Calculated properties

Within DFT-HSE06, Ca4TaNbN6 (space group C2) is found to have a computed smallest direct gap of 2.421 eV and a hole mass (harmonic mean over directions) of 1.008 m_e.
Li2TiN2 (space group P-3m1) was studied in DFT-HSE06, where its computed smallest direct gap equals 2.595 eV.
Mg2Mo3O8 (space group P63mc) was studied in HISS (remark: doubtful: the cells may differ in a second way, such as a distortion that only some of them made, so their differences needn't come from the stated change), where its computed smallest direct gap equals 2.510 eV.
Within DFT-HSE06, Be$_2$Zn$_3$S$_5$ (space group R3m) is found to have a computed smallest direct gap of 4.059 eV.